Simulation summary

Formula & Case & Functional & Remark & Result \\
\hline
adsorbed Nb(CH₃)Cl₂ on Si-terminated NbSi₂(10-12) & - & r2SCAN+rVV10//rev-vdW-DF2 & the same calculation in rev-vdW-DF2 missed its lab check; the surface itself rearranges & E_form using solid Nb and CH₄, HCl and H₂ gases as references -3.26 eV \\
reactant complex of the gas-phase reaction HfCpCl3 + Si(NH2)4 → Hf(NHSi(NH2)3)CpCl2 + HCl & singlet; second reactant: a molecular model of an amino group; surface modeled: silicon nitride & ωB97X-D3(BJ) & - & H-Cl internuclear distance for the bond formed in going from reactants to products 2.70 Å; Mayer bond order of the new H–Cl bond made by the reaction 0.00 \\